Computed values

the reaction Ru(acac)2(CO)2* → Ru(acac)2(CO)* + CO* on Ru(0001) precovered with 5.0 CH3 per nm² (1.59 nm² cell, acac: acetylacetonate) was studied in harmonic transition-state theory on optB88-vdW//rev-vdW-DF2 (remark: the same calculation in rev-vdW-DF2 missed its lab check on clean surfaces' barriers; any barrier to entering the layer is left out; may be too fast, as any rise to the separated fragments isn't counted), where its log10(s_r) at 300 °C, with s_r the reactive sticking coefficient without blocking by the layer equals 0.0.
Within LAK on r²SCAN geometries, an O atom (bonded to 2 In and 2 Zn; 2.99 Å from the defect) at an O vacancy holding one H (charge -1; as H on metal; the missing O was bonded to 4 In; nearest metals In at 1.8 Å, In at 1.9 Å, In at 2.1 Å, In at 2.8 Å and Ga at 3.7 Å) in non-crystalline In–Ga–Zn oxide with [In]:[Ga]:[Zn] = 5:1:3 (remark: such values missed their lab check; a learned potential made the glass; it may ionize in a larger cell; metals trap two of the electrons, and in HSE06 such forms are almost never as stable as charge +1) is found to have a ¹⁷O C_Q of 2.28 MHz.
Within transition-state theory on RPBE with PBEsol's prefactor, one Ir adatom at the A step of Hf(0001), the step with a square microfacet (remark: the same calculation in r2SCAN+rVV10 missed its lab check on barriers; the program warned about an electronic state; the slab's magnetism may be an artefact) is found to have a k_edge per path for hopping along the step foot (T = 25 °C) of 0.023 s⁻¹, a k_edge per path for hopping along the step foot (T = 100 °C) of 15 s⁻¹, a k_edge per path for hopping along the step foot (T = 250 °C) of 25000 s⁻¹ and a k_edge per path for hopping along the step foot (T = 400 °C) of 1.6e+06 s⁻¹.
Within RPBE, Mn diffusion along the coincidence interface of Cu(111) with Ta-terminated WC-type TaN(0001) (matched at 4:3 surface cells, rotated by 30°, TaN strained by -0.6% and -0.6%) (remark: the same calculation in r2SCAN missed its lab check; an idealized interface) is found to have a Q = E_f + E_m along [-101] (E_f = 0 if no defect must form) of 1.04 eV, a Q = E_f + E_m along [1-21] (E_f = 0 if no defect must form) of 1.04 eV, a minimum activation energy over directions, referenced to bulk diffusion of -0.61 eV and a minimum Q_gb plus segregation energy, relative to lattice diffusion of -0.74 eV.
Within B3LYP-D4/C-PCM, the second transition state in the aqueous oxidation of the Si-C bond of SiF3-CH2SiH3 (a cluster model of SiC or SiCO) by H2SO5 (3 further explicit waters, etchant at 1 mol/L, its parts already together, multistep oxidation; at this point: C-O forms, Si-C breaks, O-O breaks and H transfer) is found to have a d(Si–C) for the bond to the leaving group of 2.034 Å and a magnitude of the imaginary wavenumber of 520 cm⁻¹.
Within HISS, a Ga dangling bond (backed by three N) with added SH near the interface of HfO2 on GaN(0001) (0.7 Å deep in GaN, interface 1, Ga-face (0001) GaN/HfO2) (remark: one site in one model; a lower structure may be missing; the passivant also bonds to other atoms; its depth differs with its charge; the same calculation in HSE06 missed its lab check) is found to have an E(+2/0) − E_V, with E_V of GaN of 1.34 eV.
The removal of one surface atom as Ag(g) on Ag(111) surface carrying 1.2 adsorbed nitrogen atoms per nm², with no termination before adsorption (0.86 nm² slab cell) was studied in r²SCAN+rVV10 (remark: not checked against measurements; an upper bound), where its ΔE_rem (minimum over sites found, any ligands supplied by the surface) equals 3.65 eV.
the aqueous cleavage of the Si-H bond of Si(OH)-H on an edge of a ten-atom cage cut from silicon and capped with H, as on a (100) face (a cluster model of silicon) by OH⁻ with N(CH3)4⁺ (3 further explicit waters, etchant at 1 mol/L, its parts already together, associative path) was studied in ωB97M-V/SMD//B3LYP-D4 (remark: this method missed its lab check), where its ΔG‡ at 25 °C (maximum rise in G from the reactants or any prior minimum) equals 48.3 kJ/mol and its base-10 logarithm of the per-bond Eyring rate in s⁻¹ at 25 °C and a pre-associated etchant concentration of 1 mol L⁻¹ equals 4.3.